1. Sn3Si (space group Imm2), at a pressure of 1 GPa: r2SCAN longest distance from Sn to its first shell of neighbours 2.837 Å, change in volume -1.870 %
2. Al7PSb6 (space group I-4m2): PBEsol formation energy -0.14 eV per atom
3. Ti2MnIn (space group P4/mmm): HSE06 density of states within about 0.2 eV of the Fermi level 0.257 states/eV per atom, mean Fermi velocity 3.967 10⁵ m/s
4. In4GaP5 (space group I-4): PET-OMat-S (machine-learned potential) formation energy -0.27 eV per atom
5. Sn3Sb2Se6 (space group P-31m): PBEsol density of states within about 0.4 eV of the Fermi level 0.185 states/eV per atom
6. C20H10N2 (space group P-1), at a pressure of 6 GPa: PET-OMat-S+D3(BJ) (machine-learned potential) lowest optical phonon at the zone centre (negative if imaginary) 75.34 cm⁻¹
7. Rb2Cd2PAs (space group P3m1), on the lattice of Rb2Ge2PAs: PBEsol density of states within about 0.2 eV of the Fermi level 0.751 states/eV per atom, elastic constant C11 4.15 GPa, elastic constant C12 16.53 GPa, elastic constant C13 45.92 GPa, elastic constant C33 36.93 GPa, elastic constant C44 1.34 GPa
8. nitrogen (N) (space group P4_2/mnm): HSE06+D3 mean electron effective mass 1.24 electron masses
9. Hf2Ti2SnS10 (space group C2/m): rev-vdW-DF2 hole mass (harmonic mean over directions) 0.673 m_e
10. La4Y2Si3Se3 (space group C2/m): r2SCAN mean distance from the Si site to its 6 nearest neighbours 2.996 Å
11. Ba6MgPbO2 (space group Fm-3m), (001) biaxial strain, ε = +2%: PBEsol volume 33.0 Å³ per atom
12. tetragonal rutile vanadium dioxide, two-up, two-down spin sequence: HSE06 largest spin moment on one atom 0.981 μB
13. SrPtAl (space group P2_13): BEEF-vdW formation energy -0.84 eV per atom
14. FeCoPt5 (space group R3m), under uniaxial strain of +1% in the [0001] direction: PBEsol volume 14.1 Å³ per atom
15. Mn4FeGe (space group Cmmm): PBEsol (remark: doubtful) lattice constant a 3.671 Å, lattice constant b 9.836 Å, lattice constant c 3.675 Å, density 8.715 g/cm³, mean distance to the nearest neighbour 2.408 Å
16. Pb4ZnSe4Te (space group P3m1): PET-OMAD-S (machine-learned potential) lowest optical phonon at the zone centre (negative if imaginary) 22.11 cm⁻¹
17. Ni5Cu (space group P-6m2), (0001) biaxial strain, ε = +1.5%: SevenNet-l3i5 (machine-learned potential) energy relative to the unstrained cell 5.170 meV/atom, mean in-plane stress, positive in tension 4.888 GPa
18. Ba2CuO2Cl2 (space group I4/mmm): MACE-MPA-0 (machine-learned potential) lowest optical phonon at the zone centre (negative if imaginary) 65.44 cm⁻¹
19. Hf3ScAs2 (space group P-4m2): RPA@r2SCAN formation energy -0.71 eV per atom
20. WMnFeGa (space group F-43m): AM05 volume 12.1 Å³ per atom
21. Ba3W2O9 (space group R-3m), at 6 GPa: HSE06 theoretical band gap 4.25 eV
22. HfTi2Cr2N5 (space group R3m), ordered R3m structure with 20% unlike-atom pairs: r2SCAN net magnetic moment 0.52 μB per atom
23. Ga4SeS3 (space group C2/m), ordered C2/m structure with 44% unlike-atom pairs: rev-vdW-DF2 formation energy -0.69 eV per atom
24. Cs3Li3As2 (space group R-3m): LDA (remark: doubtful: it includes the strain energy of another functional's geometry) formation energy -0.52 eV per atom